Computed values

formula	symmetry	system	functional	remark	result
GeSc<sub>2</sub>Se<sub>2</sub>Te<sub>2</sub>	F222	-	DFT (PBE)	-	lattice constant a 8.042 Å; lattice constant b 8.043 Å; lattice constant c 11.63 Å; density 5.085 g/cm³; mean distance to the nearest neighbour 2.807 Å; mean distance from Sc to its 6 nearest neighbours 2.832 Å
hcp Ag	-	(0001) face, 14.4 Å thick	DFT (PBEsol)	-	density of states within about 0.2 eV of the Fermi level 0.306 states/eV per atom
Ti3WAl8	Amm2	Zr substituting for Ti (site 2 of 3), 1 in 9	PET-OMat-S (machine-learned potential)	-	substitution energy -0.12 eV
HfWC	P3m1	-	DFT (PBEsol)	-	lattice constant a 3.096 Å; lattice constant c 4.994 Å; density 15.00 g/cm³; mean distance to the nearest neighbour 2.173 Å; shortest distance between two atoms 2.138 Å
LiSbTi<sub>2</sub>S<sub>6</sub>	R3	neutral missing Ti atom (v<sub>Ti</sub>) (site 1 of 2), 30-site supercell, all Δμ = 0 relative to the elemental phases	DFT (PBE)	-	formation energy 6.30 eV
Mg2LaNi	Cmcm	(001) surface, 12.4 Å film	DFT (PBEsol)	-	work function 3.29 eV
ordered Ta<sub>0.5</sub>Nb<sub>0.5</sub>P	Pmm2	(010) face, 5.0 Å thick	DFT (PBEsol)	-	mean distance to the nearest neighbour 2.446 Å; distance between the film's outermost nuclei 3.303 Å; shortest distance between two atoms 2.377 Å
AuGaS<sub>2</sub>	R3m	-	revPBE+D3(BJ)	doubtful	mean Fermi velocity 3.260 10⁵ m/s
MgSiO3	C2/m	neutral F interstitial, 30-atom cell	r2SCAN+D4	doubtful: the moment doesn't fit the electron count, so bands are partly filled on this k-mesh	net spin moment of the cell 0.500 μB; largest spin moment on one atom 0.186 μB
α-quartz GeO2	P3221	(0001) surface, 11.3 Å film	DFT (LDA)	-	electron affinity 5.53 eV
GaAl3As2SbP	Pm	neutral Ga-on-P antisite, 32-atom cell, from the pure elements	MACE-MPA-0 (machine-learned potential)	-	formation energy 1.89 eV
TiSi	Cmmm	W substituting for Ti, 1 in 16	DFT (PBE)	-	lattice constant a 3.608 Å; lattice constant b 4.261 Å; lattice constant c 3.803 Å; mean distance from the doped site to its 12 nearest neighbours 2.752 Å; change in volume per atom -0.011 %
ordered InSe<sub>0.5</sub>S<sub>0.5</sub>	P-3m1	2D sheet, 2-layer	PBE+D3(BJ)	-	ionization potential 5.98 eV
hexagonal Lu<sub>2</sub>O<sub>3</sub>	-	(0001) face, 11.4 Å thick	DFT (PBEsol)	-	mean distance to the nearest neighbour 2.219 Å; distance between the film's outermost nuclei 9.887 Å; shortest distance between two atoms 2.142 Å
HfTiC	Cmmm	-	DFT (PBE)	-	volume 14.8 Å³/atom
Mn<sub>3</sub>ZnS<sub>4</sub>	Pm-3m	-	DFT (LDA)	-	density of states within about 0.4 eV of the Fermi level 0.623 states/eV per atom; spin polarisation near the Fermi level -34.26 %; shear modulus (Hill average) 50.52 GPa; Young's modulus (Hill average) 128.4 GPa; highest zone-centre vibration of the computed cell 314.3 cm⁻¹; largest spin moment on one atom 3.390 μB